Calculated properties

monoclinic ordered Si2.5Ge1.5C (space group Cm, No. 8), under 12 GPa by DFT-LDA -> density of states within about 0.2 eV of the Fermi energy 0.082 states/eV per atom
monoclinic CaTeO3 (space group P21/c, No. 14) by r²SCAN -> conduction-band effective mass 1.08 m₀
monoclinic SbAs3Se2Te4 (space group Pm, No. 6) by r²SCAN+D3(BJ) (remark: doubtful) -> extinction coefficient κ (λ = 589 nm) 5.113
tetragonal MgGeS2 (space group P4/mmm, No. 123) by PET-OMat-S (machine-learned potential) -> cell volume per atom 19.0 Å³ per atom
VGa2 (space group P6222) by r²SCAN+rVV10 -> density of states within about 0.2 eV of the Fermi energy 0.748 states/eV per atom
monoclinic ordered Mg0.5Hg0.5Se (space group C2/c, No. 15) by GGA-PBEsol -> density ρ 6.566 g/cc, mean NN distance 2.530 Å, a-axis length 6.968 Å, cell length b 4.229 Å, lattice parameter c 13.22 Å, lattice parameter β (conventional cell) 96.12 °
cubic CsMnO2 (space group Fd-3m, No. 227) by MACE-MPA-0 (machine-learned potential) -> cell volume per atom 21.2 Å³ per atom
tetragonal Gd2CoAl4Si2 (space group I4/mmm, No. 139), [110]–[001] shear strain: +3% by GGA-PBEsol -> mean NN distance 2.579 Å, min. Al–1NN distance 2.395 Å, distance from Al to its farthest first-shell neighbor 3.089 Å
monoclinic Ag6Si2O7 (space group P2/c, No. 13) by r²SCAN -> a-axis length 7.949 Å, cell length b 5.288 Å, lattice parameter c 10.59 Å, density ρ 6.718 g/cc, mean NN distance 1.875 Å, lattice parameter β (conventional cell) 115.1 ° [lab value: density 6.58 g/cm³ (monoclinic, single crystal)]
tetragonal Ga3BP4 (space group P-4m2, No. 115), ordered, space group P-4m2 by HSE -> calculated E_g 1.40 eV
Si2H2Cl4 (space group P21/c), +1.5% uniaxial strain along [001], other dimensions held by r²SCAN+rVV10 (remark: doubtful) -> conduction-band effective mass 1.83 m₀
TaPt2S4Te2 (space group C2/m), +3% biaxial strain in the (001) plane by HSE -> calculated E_g 0.00 eV